- Ca2AuAs (R3m): r²SCAN (remark: doubtful) hole conductivity effective mass (directional harmonic mean) 0.977 m0
- MgZn3Se3Te (R3m): PET-MAD-S 1.6 (machine-learned potential) Voigt–Reuss–Hill shear modulus 24.32 GPa, VRH Young's modulus 63.23 GPa, elastic constant C11 91.09 GPa, elastic constant C12 35.49 GPa, elastic constant C13 30.17 GPa, elastic constant C33 100.6 GPa
- chalcopyrite CuGaTe2: PET-OMat-S+D3(BJ) (machine-learned potential) formation energy per atom -0.21 eV per atom; vs experiment: formation enthalpy = -168.2 kJ/mol
- K2Li2PtO4 (C2/m), +1% uniaxial strain along [001], other dimensions held: MACE-MPA-0 (machine-learned potential) strain-induced change in total energy 0.416 meV atom⁻¹, tension-positive uniaxial stress 1.033 GPa
- SnPb4Si3 (Amm2): HSE06 calculated energy gap 0.00 eV
- Nb2Ru (P-3m1), at 2 GPa: PBEsol (remark: without LO-TO splitting) maximum zone-center phonon frequency (no LO-TO splitting) 252 cm-1
- TiCrSe2 (P-31m): N12 magnetic moment per atom 0.40 μB/atom
- GdSiO (C2/m), -1% uniaxial strain along [11-20]: MACE-MPA-0 (machine-learned potential) average volume per atom 17.7 Å³/atom
- RbNaZnS2 (C2/c): PBEsol (remark: without LO-TO splitting) maximum zone-center phonon frequency (no LO-TO splitting) 326 cm-1
- Al3PAsSb (Cm), at 1 GPa: r²SCAN cell parameter a 13.47 Å, b lattice parameter 4.062 Å, c-axis length 5.742 Å, crystal density 3.605 g cm⁻³, mean nearest-neighbour distance 2.429 Å, shortest As nearest-neighbour distance 2.451 Å
- Pb4ZnS4Se (R3m): PBEsol (remark: without LO-TO splitting) maximum zone-center phonon frequency (no LO-TO splitting) 291 cm-1
- Na2InGaH4 (Amm2), +1.6% uniaxial strain along [001]: DSH calculated energy gap 1.86 eV